First-principles data

| compound | space group | method | result |
|---|---|---|---|
| Hf2TiAs3 | P-3m1, no. 164 | DFT (r2SCAN) | quadrupole coupling size (Ti) 6.05 MHz; highest NQR line (Ti) 1.20 MHz |
| HfNbMo6 | Amm2, no. 38 | DFT (r2SCAN) | quadrupole coupling size (Nb) 5.50 MHz; highest NQR line (Nb) 0.872 MHz |